DFT results

PBE gives In6Al2SbAs7 (space group #38) a mean nearest-neighbour (NN) distance of arsenic for a coordination number of 4 of 2.643 Å.

PBE predicts that In4AsPSb2 (space group #6) has a mean nearest-neighbour (NN) distance of arsenic for a coordination number of 4 of 2.696 Å and a mean nearest-neighbour (NN) distance of phosphorus for a coordination number of 4 of 2.626 Å.

r2SCAN predicts that Ga2AlAs3 (space group #9) has a mean nearest-neighbour (NN) distance of arsenic for a coordination number of 4 of 2.456 Å.

PBE gives Ga2Al2N2AsP (space group #3) a mean nearest-neighbour (NN) distance of arsenic for a coordination number of 4 of 2.370 Å and a mean nearest-neighbour (NN) distance of phosphorus for a coordination number of 4 of 2.327 Å.

PBE gives In4Ga4P2Sb3As3 (space group #5) a mean nearest-neighbour (NN) distance of arsenic for a coordination number of 4 of 2.597 Å and a mean nearest-neighbour (NN) distance of antimony for a coordination number of 4 of 2.737 Å.

PBE gives Ga4AlAs3Sb2 (space group #8) a mean nearest-neighbour (NN) distance of arsenic for a coordination number of 4 of 2.513 Å.

PBE predicts that In2Al2AsPSb2 (space group #6) has a mean nearest-neighbour (NN) distance of arsenic for a coordination number of 4 of 2.619 Å and a mean nearest-neighbour (NN) distance of phosphorus for a coordination number of 4 of 2.546 Å.

PBEsol predicts that Ga4AlAs4Sb (space group #8) has a mean nearest-neighbour (NN) distance of arsenic for a coordination number of 4 of 2.464 Å.

PBEsol gives In6Ga6P9Sb2As (space group #6) a mean nearest-neighbour (NN) distance of arsenic for a coordination number of 4 of 2.553 Å and a mean nearest-neighbour (NN) distance of antimony for a coordination number of 4 of 2.674 Å.

PBEsol predicts that In2Al3As4P (space group #44) has a mean nearest-neighbour (NN) distance of arsenic for a coordination number of 4 of 2.535 Å.

LDA gives In2GaAlSb3As (space group #25) a mean nearest-neighbour (NN) distance of arsenic for a coordination number of 4 of 2.570 Å.